Calculated properties

We ran MACE-MPA-0 (machine-learned potential) on AuBiPb (P3m1, trigonal) and found that its atomic volume is 31.2 Å3/atom.
We ran PET-OMat-S (machine-learned potential) on Li5PTe (P4/mmm) (on the lattice of Li5PSe) and found that its G_H is 40.65 GPa, its Hill-averaged Young's modulus is 96.75 GPa, its elastic modulus C11 is 125.9 GPa, its elastic modulus C12 is -1.12 GPa, its elastic modulus C13 is 34.46 GPa and its elastic modulus C33 is 81.38 GPa.
We ran r2SCAN on ordered Ga0.25In0.75N (Imm2, orthorhombic) and found that its atomic volume is 14.0 Å3/atom.
We ran optB88-vdW on Mg4IrPtAl2 (P-6m2) and found that its electronic DOS in a window of about ±0.2 eV centered on the Fermi energy is 0.440 states/eV per atom.
We ran rVV10 on NiSe6Ta2 (C2/m, monoclinic) and found that its atomic volume is 22.6 Å3/atom.
When Mn2FePt2CoAl2 (P-4m2) is calculated with AM05 (remark: doubtful: it includes the strain energy of another functional's geometry), the formation energy is -0.46 eV/atom.
We ran r2SCAN on CuPbSe3Sn (P2_1/m, monoclinic) and found that its atomic volume is 25.2 Å3/atom.
We ran SCAN+rVV10 on Al3AsInP3 (P3m1, trigonal) and found that its computed band gap E_g is 1.70 eV.
When In2Al2PAs3 (Cmmm) (at 4 GPa) is calculated with LDA, the electronic DOS in a window of about ±0.2 eV centered on the Fermi energy is 0.458 states/eV per atom.
We ran HSE06 on CaVO2H (P4/mmm) and found that its net spin moment is 0.00 μB/atom.
We ran PBEsol on IrMoNi (P2_1/m, monoclinic) (remark: without LO-TO splitting) and found that its highest-frequency Γ mode without LO–TO splitting is 264 cm⁻¹.
When Cl4H2Sn2 (P2_1/c, monoclinic) is calculated with HSE06, the computed minimum direct band gap is 4.367 eV.
When TaMo2Se6 (Cm) (-0.8% biaxial strain in the (001) plane) is calculated with r2SCAN+D3(BJ), the computed band gap E_g is 0.00 eV.
We ran TM on O9PbSi4 (P-6c2, hexagonal) and found that its harmonic average of the effective mass of holes over crystal directions is 2.931 m_0.
We ran optPBE-vdW on Pt2NiCuAl6 (P3m1) and found that its atomic volume is 15.5 Å3/atom.
When HgMg2S2Te (P3m1, trigonal) (uniaxial [0001] strain of +0.5%) is calculated with PET-OMAD-S (machine-learned potential), the atomic volume is 26.5 Å3/atom.